MACE-MPA-0 (machine-learned potential) gives TaNbV₂C₃ (R3m) a Voigt–Reuss–Hill shear modulus of 78.36 GPa, a Young's modulus (Voigt–Reuss–Hill average) of 213.9 GPa, a single-crystal elastic constant C11 of 461.5 GPa, a single-crystal elastic constant C12 of 165.8 GPa, a single-crystal elastic constant C13 of 180.5 GPa and a single-crystal elastic constant C33 of 397.6 GPa.